Simulation summary

## VRuCoAl (P4mm)
PET-OMat-S (machine-learned potential) results
elastic stiffness c44: 105.4 GPa
Poisson's ratio (Voigt–Reuss–Hill average): 0.285
aggregate compressional wave velocity V_P: 6.542 km s⁻¹
transverse elastic wave velocity in the polycrystal: 3.585 km s⁻¹
Debye temperature (elastic): 509.1 K

## Cs2Eu2PAs (P4mm)
MACE-MPA-0 (machine-learned potential) results
elastic stiffness c44: 4.94 GPa
Poisson's ratio (Voigt–Reuss–Hill average): 0.332
aggregate compressional wave velocity V_P: 2.509 km s⁻¹
transverse elastic wave velocity in the polycrystal: 1.259 km s⁻¹
Debye temperature (elastic): 124.5 K

## CeBr3 (P63/m)
MACE-MPA-0 (machine-learned potential) results
elastic stiffness c44: 22.99 GPa
Poisson's ratio (Voigt–Reuss–Hill average): 0.248
aggregate compressional wave velocity V_P: 2.810 km s⁻¹
transverse elastic wave velocity in the polycrystal: 1.625 km s⁻¹
Debye temperature (elastic): 169.9 K

## Co2Pt2Ni3Al7 (P4/mmm), constrained to the Ir2Pt2Ni3Al7 lattice
MACE-MPA-0 (machine-learned potential) results
elastic stiffness c44: 78.33 GPa
Poisson's ratio (Voigt–Reuss–Hill average): 0.338
aggregate compressional wave velocity V_P: 5.077 km s⁻¹
transverse elastic wave velocity in the polycrystal: 2.511 km s⁻¹
Debye temperature (elastic): 354.7 K

## Sc3FeO6 (R-3)
r2SCAN results
remark: not the ground state
elastic stiffness c44: 81.21 GPa
maximum site-projected spin moment: 4.081 Bohr magnetons
Poisson's ratio (Voigt–Reuss–Hill average): 0.308
aggregate compressional wave velocity V_P: 8.464 km s⁻¹
transverse elastic wave velocity in the polycrystal: 4.462 km s⁻¹
Debye temperature (elastic): 657.9 K

## Co4Cu3 (R-3m)
SevenNet-l3i5 (machine-learned potential) results
elastic stiffness c44: 59.19 GPa
Poisson's ratio (Voigt–Reuss–Hill average): 0.361
aggregate compressional wave velocity V_P: 5.739 km s⁻¹
transverse elastic wave velocity in the polycrystal: 2.680 km s⁻¹
Debye temperature (elastic): 399.4 K

## Ti3NbB4 (R-3m)
PET-OMat-S (machine-learned potential) results
elastic stiffness c44: 113.8 GPa
Poisson's ratio (Voigt–Reuss–Hill average): 0.368
aggregate compressional wave velocity V_P: 7.171 km s⁻¹
transverse elastic wave velocity in the polycrystal: 3.274 km s⁻¹
Debye temperature (elastic): 482.1 K

## Mg3La3Pt2Ni (P-62m)
PET-OMat-S (machine-learned potential) results
elastic stiffness c44: 31.18 GPa
Poisson's ratio (Voigt–Reuss–Hill average): 0.347
aggregate compressional wave velocity V_P: 3.545 km s⁻¹
transverse elastic wave velocity in the polycrystal: 1.715 km s⁻¹
Debye temperature (elastic): 200.9 K

## HfZr3Zn2Al6 (R3m)
PET-OMat-S (machine-learned potential) results
elastic stiffness c44: 88.06 GPa
Poisson's ratio (Voigt–Reuss–Hill average): 0.183
aggregate compressional wave velocity V_P: 6.269 km s⁻¹
transverse elastic wave velocity in the polycrystal: 3.903 km s⁻¹
Debye temperature (elastic): 494.6 K

## Li4PbP2 (R-3m)
MACE-MPA-0 (machine-learned potential) results
elastic stiffness c44: 4.00 GPa
Poisson's ratio (Voigt–Reuss–Hill average): 0.241

## BiSb (R3m)
vdW-DF-C09 results
elastic stiffness c44: 18.36 GPa
Poisson's ratio (Voigt–Reuss–Hill average): 0.283
aggregate compressional wave velocity V_P: 2.822 km s⁻¹
transverse elastic wave velocity in the polycrystal: 1.554 km s⁻¹
Debye temperature (elastic): 160.7 K

## NiAl2B2 (P4/mbm)
r2SCAN results
elastic stiffness c44: 78.32 GPa
Poisson's ratio (Voigt–Reuss–Hill average): 0.250
aggregate compressional wave velocity V_P: 8.691 km s⁻¹
transverse elastic wave velocity in the polycrystal: 5.019 km s⁻¹
Debye temperature (elastic): 779.6 K

## Hg2Mg4S3Se3 (P3m1)
MACE-MPA-0+D3(BJ) (machine-learned potential) results
elastic stiffness c44: 13.33 GPa
Poisson's ratio (Voigt–Reuss–Hill average): 0.365
aggregate compressional wave velocity V_P: 4.038 km s⁻¹
transverse elastic wave velocity in the polycrystal: 1.860 km s⁻¹
Debye temperature (elastic): 212.1 K

## Y3PtAg2 (P4/mmm)
MACE-MPA-0 (machine-learned potential) results
elastic stiffness c44: 30.81 GPa
Poisson's ratio (Voigt–Reuss–Hill average): 0.316
aggregate compressional wave velocity V_P: 3.742 km s⁻¹
transverse elastic wave velocity in the polycrystal: 1.941 km s⁻¹
Debye temperature (elastic): 226.3 K

## Zr4HfSiN2 (P-6m2)
SevenNet-0 (machine-learned potential) results
elastic stiffness c44: 32.88 GPa
Poisson's ratio (Voigt–Reuss–Hill average): 0.379
aggregate compressional wave velocity V_P: 4.868 km s⁻¹
transverse elastic wave velocity in the polycrystal: 2.149 km s⁻¹
Debye temperature (elastic): 280.4 K

## Pd6AuAg (P4/mmm)
PBEsol results
elastic stiffness c44: 83.82 GPa
Poisson's ratio (Voigt–Reuss–Hill average): 0.359
aggregate compressional wave velocity V_P: 4.534 km s⁻¹
transverse elastic wave velocity in the polycrystal: 2.125 km s⁻¹
Debye temperature (elastic): 288.3 K

## Nb3Ru4Al (R-3m)
HSE06 results
elastic stiffness c44: 47.45 GPa
Poisson's ratio (Voigt–Reuss–Hill average): 0.374
aggregate compressional wave velocity V_P: 6.016 km s⁻¹
transverse elastic wave velocity in the polycrystal: 2.700 km s⁻¹
Debye temperature (elastic): 368.3 K

## Bi2S2Se (R3m)
PET-OMAD-S+D3(BJ) (machine-learned potential) results
elastic stiffness c44: 34.06 GPa
Poisson's ratio (Voigt–Reuss–Hill average): 0.274

## KSc2NbO6 (R3)
MACE-MPA-0 (machine-learned potential) results
elastic stiffness c44: 41.64 GPa
Poisson's ratio (Voigt–Reuss–Hill average): 0.291
aggregate compressional wave velocity V_P: 6.745 km s⁻¹
transverse elastic wave velocity in the polycrystal: 3.663 km s⁻¹
Debye temperature (elastic): 514.1 K

## Ge3Si8C (P3m1)
MACE-MPA-0 (machine-learned potential) results
elastic stiffness c44: 38.91 GPa
Poisson's ratio (Voigt–Reuss–Hill average): 0.276
H_V (empirical estimate): 6.514 GPa
aggregate compressional wave velocity V_P: 6.554 km s⁻¹
transverse elastic wave velocity in the polycrystal: 3.647 km s⁻¹
Debye temperature (elastic): 450.1 K

## Fe4IrCoSi2 (P-4m2)
PET-OMat-S (machine-learned potential) results
elastic stiffness c44: 118.2 GPa
Poisson's ratio (Voigt–Reuss–Hill average): 0.322
aggregate compressional wave velocity V_P: 6.026 km s⁻¹
transverse elastic wave velocity in the polycrystal: 3.086 km s⁻¹
Debye temperature (elastic): 453.2 K

## ScTiCu (P-62m)
PET-OMat-S (machine-learned potential) results
elastic stiffness c44: 53.22 GPa
Poisson's ratio (Voigt–Reuss–Hill average): 0.337
aggregate compressional wave velocity V_P: 5.307 km s⁻¹
transverse elastic wave velocity in the polycrystal: 2.633 km s⁻¹
Debye temperature (elastic): 336.9 K

## NbTa8 (I4/mmm)
PET-OMat-S (machine-learned potential) results
elastic stiffness c44: 31.83 GPa
Poisson's ratio (Voigt–Reuss–Hill average): 0.419
aggregate compressional wave velocity V_P: 3.825 km s⁻¹
transverse elastic wave velocity in the polycrystal: 1.426 km s⁻¹
Debye temperature (elastic): 182.9 K

## ReIr3 (P63/mmc)
r2SCAN results
elastic stiffness c44: 123.6 GPa
Poisson's ratio (Voigt–Reuss–Hill average): 0.305
aggregate compressional wave velocity V_P: 5.303 km s⁻¹
transverse elastic wave velocity in the polycrystal: 2.808 km s⁻¹
Debye temperature (elastic): 385.4 K